Calculations on TiNiSi2 (space group Pmn21, orthorhombic) with DFT (LDA) (remark: doubtful: it includes the strain energy of another functional's geometry) yield a heat of formation of -0.64 eV per atom. With SevenNet-0 (machine-learned potential), we obtain for SrCd5Bi4 (space group P-3m1) (+0.5% uniaxial strain along [11-20]) (remark: doubtful: the cells may differ in a second way, such as a distortion that only some of them made, so their differences needn't come from the stated change) an elastic strain energy of -0.393 meV atom⁻¹ and a longitudinal stress in uniaxial tension (+) or compression (−) of -0.035 GPa. With PBEsol+DMFT, we obtain for MnFe3CoNi3 (space group Imm2) a largest long-lived d-shell local moment in the paramagnetic state of 2.469 Bohr magnetons and a max. instantaneous d moment of 2.983 Bohr magnetons. With r2SCAN0, we obtain for C22H14N2 (space group P21/c, monoclinic) (P = 4 GPa) a calculated minimum direct band gap of 3.471 eV.